Calculated properties

Q: What does DFT-r2SCAN give for SnGe2Si [I-42d]?
A: The K0 is 68 GPa.

Q: What does DFT-r2SCAN give for half-Heusler AlLiSi?
A: The K0 is 67 GPa.